SnSiGe2O8 (space group P-1)
functional: GGA-PBEsol
remark: doubtful: it includes the strain energy of another functional's geometry
formation energy: -1.94 eV/atom